r²SCAN gives the La-Co-Zn compound La₄CoZn₃ (P4/mmm, #123) a number of 5d electrons per lanthanum atom in filled states of 2.6, a normalized first moment of the occupied La 5d projected density of states about EF of -1.62 eV, a number of 4f electrons per lanthanum atom in filled states of 0.2, a normalized first moment of the occupied La 4f projected density of states about EF of -0.98 eV, a number of 3d electrons per cobalt atom in filled states of 7.7 and a normalized first moment of the occupied Co 3d projected density of states about EF of -1.91 eV.
HSE predicts that Bi₃O₃S (R3̄, #148) has a calculated fundamental gap including spin–orbit effects of 0.00 eV.
r2SCAN shifted to the HSE06 gap + SOC gives RaPb₂Se₃ (radium lead selenide) (Immm, #71) a calculated optical absorption onset relative to Eg of 0.14 eV, an optical absorption edge at 10 μm⁻¹ (direct transitions only) of 1.80 eV, an absorption coefficient at 589 nm from direct transitions of 19 per μm and an ideal solar cell efficiency for a 0.5 μm thick absorber with direct absorption only of 29.1 %.
r²SCAN gives Sn-119 Moessbauer spectrometry of La-Sn compound La₄Sn (Imma, #74) a Sn IS vs. CaSnO₃ or SnO₂ of 1.76 mm/s, a Sn Mössbauer ΔEQ of 0.15 mm/s, a zz component of the Sn electric-field-gradient tensor in its principal axis system of -1.74 ×10²¹ V/m² and an EFG asymmetry (Sn) of 0.56.
r²SCAN predicts that the La-Ir-In compound La₃IrIn₅ (P6̄2m, #189) has an electronic density of states at the Fermi level N(EF) of 0.46 per eV per atom.
HSE predicts that Na₂EuZnSb₂ (sodium europium zinc antimonide) (Pmc2₁, #26) has a calculated direct gap Eg^dir of 0.26 eV.
r²SCAN gives Ni₂ZnSi (nickel zinc silicide) (P4/mmm, #123) a reflectance at a wavelength of 450 nm of 45 %, a reflectance at a wavelength of 550 nm of 42 %, a reflectance at a wavelength of 633 nm of 50 % and a reflectance at a wavelength of 650 nm of 53 %.
r²SCAN predicts that Sr5Ca3 (Cmmm) has an E_form of 0.0 eV atom⁻¹.